Y3WO7 (Cmcm) by r2SCAN+U => bulk modulus 163 GPa
Y3NbO7 (C2221) by r2SCAN meta-GGA => bulk modulus 146 GPa
Pd$_{4}$Au$_{3}$ (C2/m) by r2SCAN meta-GGA => bulk modulus 170 GPa
KSrNb$_{2}$O$_{6}$F (Immm) by r2SCAN meta-GGA => bulk modulus 77 GPa
TaMo$_{2}$O$_{6}$ (P4$_{2}$/mnm) by r2SCAN+rVV10 => bulk modulus 235 GPa
CsAsCl$_{4}$ (Pbcm) by r2SCAN meta-GGA => bulk modulus 8 GPa
H-type La2Si2O7 (P-1) by r2SCAN meta-GGA => bulk modulus 89 GPa
TiV$_{2}$C$_{2}$ (R$\bar{3}$m) by r2SCAN meta-GGA => bulk modulus 237 GPa
CaZn2F6 (P-31m) by r2SCAN+rVV10 => bulk modulus 87 GPa
Sn$_{4}$SbSe$_{7}$ (P$\bar{3}$m1) by r2SCAN+rVV10 => bulk modulus 38 GPa
Li$_{2}$HfP$_{2}$ (P$\bar{3}$m1) by r2SCAN+rVV10 => bulk modulus 73 GPa
In₄RhNiLu₃ (P6̄, no. 174) by r2SCAN+rVV10 => bulk modulus 94 GPa
Hg$_{2}$SiTe$_{4}$ (I$\bar{4}$) by r2SCAN+rVV10 => bulk modulus 34 GPa
BaSrZnWO6 (F-43m) by r2SCAN meta-GGA => bulk modulus 148 GPa
Er$_{3}$Ni$_{2}$Ga$_{4}$ (C2/m) by r2SCAN meta-GGA => bulk modulus 98 GPa
Ca$_{2}$Ta$_{2}$O$_{7}$ (C2/m) by r2SCAN meta-GGA => bulk modulus 97 GPa
Cr$_{3}$Ir$_{7}$ (Amm2) by r2SCAN meta-GGA => bulk modulus 276 GPa
Cu$_{2}$GeTeSe$_{2}$ (Imm2) by r2SCAN meta-GGA => bulk modulus 63 GPa
Li3Pd4Sb (I4/mmm) by r2SCAN+rVV10 => bulk modulus 104 GPa
Y4P3S (I4/mmm) by r2SCAN+rVV10 => bulk modulus 96 GPa
MnHfCl6 (P-31c) by r2SCAN+U+rVV10 => bulk modulus 17 GPa
Ho$_{2}$Hf$_{2}$O$_{7}$ pyrochlore by r2SCAN meta-GGA => bulk modulus 187 GPa
Lu$_{3}$InN$_{2}$ (P6$_{3}$/mmc) by r2SCAN+rVV10 => bulk modulus 125 GPa
Nb3VS6 (P6322) by r2SCAN meta-GGA => bulk modulus 98 GPa
Ca3NbO6 (Cmc21) by r2SCAN meta-GGA => bulk modulus 77 GPa
Sc$_{3}$AgO (I4/mcm) by r2SCAN+rVV10 => bulk modulus 113 GPa
Cs$_{2}$Ag$_{2}$HfS$_{4}$ (C222) by r2SCAN+rVV10 => bulk modulus 28 GPa
La$_{3}$MnFeS$_{7}$ (P6$_{3}$) by r2SCAN meta-GGA => bulk modulus 60 GPa
Co$_{2}$HfGa (Fm$\bar{3}$m) by r2SCAN meta-GGA => bulk modulus 164 GPa
Zn3Se2S (Cc) by r2SCAN+rVV10 => bulk modulus 72 GPa
wolframite-type ScTaO$_{4}$ by r2SCAN meta-GGA => bulk modulus 190 GPa
NaIn$_{2}$Ga (P4/mmm) by r2SCAN+rVV10 => bulk modulus 40 GPa